First-principles data

Q: What does DFT (r2SCAN) give for NiPd2Pt (P4/mmm)?
A: The states at the Fermi level per eV per atom of its element (Ni 3d) is 1.94, the states at the Fermi level per eV per atom of its element (Pd 4d) is 1.03 and the states at the Fermi level per eV per atom of its element (Pt 5d) is 0.92.

Q: What does r2SCAN + SOC give for YSeF (P63/mmc)?
A: The valence spin splitting is 0.00 meV, the valence spin splitting coefficient α is 0.00 eV Å, the conduction spin splitting is 0.00 meV and the conduction spin splitting coefficient α is 0.00 eV Å.

Task: estimate the DFT (r2SCAN) result for ordered Hf0.5Zr0.5Ge2 (Amm2).
Answer: states at the Fermi level 0.27 per eV per atom

Q: What does DFT (r2SCAN) give for TaPtCuZn (F-43m)?
A: The absorption of a small sphere in water (400 to 700 nm) is 13 μm²/μm³ and the absorption of a small sphere in water (700 to 1350 nm) is 2.5 μm²/μm³.

Q: What does r2SCAN+U give for NiFeTa4O12 (Cmmm)?
A: The nearest neighbours (Ta–O) is 1.97 Å, the nearest neighbours (Fe–O) is 2.08 Å and the nearest neighbours (Ni–O) is 2.09 Å.

Task: estimate the DFT (r2SCAN) result for Pt12Zn3Ge (P4/mmm).
Answer: energy of formation -0.34 eV per atom

Task: estimate the r2SCAN+U result for CsNiAcF6 (Imma).
Answer: sizes of spin moments (with spin-orbit coupling, Ni) 1.74 μB

Task: estimate the hybrid DFT (HSE06) result for C16H22Fe3N2O20P4 (P-1).
Answer: computed least direct gap 1.33 eV

Task: estimate the r2SCAN+rVV10 result for C11H12N2O3S (P-1).
Answer: electron density of states mass 13 m_e, effective density of conduction states at 300 K 1.2e+21 per cm³, distance to the next conduction band 0.00 eV, hole mass 13 m_e, hole density of states mass 15 m_e and effective density of valence states at 300 K 1.4e+21 per cm³

Q: What does r2SCAN+U give for Pb4Fe3O8Cl (P4/mmm)?
A: The density is 8.14 g/cm³.
When Pb4Fe3O8Cl (P4/mmm) is measured, the density is 7.7 g/cm³ (hematophanite).

Q: What does r2SCAN+U give for Mn2OF3 (C2/m)?
A: The resistivity times mean free path along worst axis is 835 ×10⁻¹⁶ Ω m² and the spin polarisation of current is 100 %.

Task: estimate the r2SCAN+rVV10 shifted to the HSE06 gap result for BaSm2Se4 (Pnma) (remark: 4f levels left out).
Answer: computed onset above band gap 0.67 eV, onset of direct absorption at 10 per μm 3.42 eV, direct absorption at 589 nm 0.00 per μm and efficiency of an ideal solar cell 0.5 μm thick by direct absorption 7.8 %

Task: estimate the r2SCAN+rVV10 result for C12H10ClIN2 (P-1).
Answer: bulk modulus 13 GPa

Q: What does r2SCAN+rVV10 give for C6H16Cl2N2O3 (P21)?
A: The energy above hull is 155 meV/atom, the cohesive energy is 4.09 eV/atom and the density is 1.59 g/cm³.

Q: What does r2SCAN + SOC give for C15H24N2O4 (P1)?
A: The valence spin splitting is 0.00 meV and the conduction spin splitting is 0.00 meV.

Task: estimate the DFT (r2SCAN) result for Ag3Mo2O8 (Cmce).
Answer: electrons per atom (filled shells, Ag 4d) 9.7, band centre from the Fermi level (filled shells, Ag 4d) -2.09 eV, electrons per atom (filled shells, Mo 4d) 3.5, band centre from the Fermi level (filled shells, Mo 4d) -4.80 eV, electrons per atom (filled shells, O 2p) 4.8 and band centre from the Fermi level (filled shells, O 2p) -3.39 eV

Task: estimate the r2SCAN+U+rVV10 result for Ni(NH3)2C2O4 (C2/c).
Answer: mean Bader basin volume (Ni) 9.3 Å³, mean Bader basin volume (C) 5.3 Å³, mean Bader basin volume (O) 15.8 Å³, mean Bader basin volume (N) 16.2 Å³ and mean Bader basin volume (H) 3.6 Å³

Q: What does DFT (r2SCAN) give for FePt6In (P4/mmm)?
A: The sizes of spin moments (with spin-orbit coupling, Fe) is 3.62 μB.

Q: What does DFT (r2SCAN) give for Cr2CoIr9 (P4/mmm)?
A: The resistivity times mean free path along worst axis is 8.94 ×10⁻¹⁶ Ω m² and the spin polarisation of current is 34 %.

Task: estimate the r2SCAN+rVV10 result for Tl3Bi2PuS6 (C2/m).
Answer: sizes of spin moments (with spin-orbit coupling, Pu) 4.54 μB

Task: estimate the r2SCAN+rVV10 shifted to the HSE06 gap result for HgCdCl2 (R-3m).
Answer: computed onset above band gap 1.48 eV, onset of direct absorption at 10 per μm 3.46 eV, direct absorption at 589 nm 0.00 per μm and efficiency of an ideal solar cell 0.5 μm thick by direct absorption 1.2 %

Q: What does r2SCAN+rVV10 give for Cs2ReIBr5 (I4mm)?
A: The quadrupole coupling size (Re) is 54.3 MHz, the highest NQR line (Re) is 16.3 MHz, the field gradient Vzz (I) is 50.7 ×10²¹ V/m², the field gradient's asymmetry (I) is 0.00, the quadrupole coupling size (I) is 843 MHz and the highest NQR line (I) is 253 MHz.

Task: estimate the r2SCAN+rVV10 result for C6H5Cl2NO (P21/c).
Answer: mean Bader basin volume (C) 9.2 Å³, mean Bader basin volume (H) 4.7 Å³, mean Bader basin volume (O) 16.8 Å³, mean Bader basin volume (N) 12.6 Å³ and mean Bader basin volume (Cl) 31.7 Å³

Q: What does DFT (r2SCAN) give for RbAg(NO3)2 (P21/c)?
A: The gap slope with pressure is -49.5 meV/GPa, the computed gap slope with log volume is 1.17 eV, the computed least direct gap slope with log volume is 1.17 eV and the hydrostatic bulk modulus is 23.6 GPa.